Simulation summary

Q: What does r2SCAN+rVV10 give for one CO2 molecule in GeS2 glass (at one cell's bottleneck, in a ring of 10 Ge and 10 S atoms, centred 2.76 Å from the nearest atom of the undisturbed glass, closest contact O to S 2.96 Å, at the transition state) (remark: a learned potential made the glass)?
A: The largest harmonic wavenumber of the guest species with the host immobilized is 2400 cm⁻¹, the 2nd highest harmonic normal-mode frequency of the gas species with the glass network fixed is 1350 cm⁻¹, the harmonic wavenumber ν̃ of the 3rd highest guest mode in a rigid glass matrix is 630 cm⁻¹, the harmonic wavenumber ν̃ of the 4th highest guest mode in a rigid glass matrix is 620 cm⁻¹, the harmonic wavenumber ν̃ of the 5th highest guest mode in a rigid glass matrix is 160 cm⁻¹ and the harmonic wavenumber ν̃ of the 6th highest guest mode in a rigid glass matrix is 110 cm⁻¹.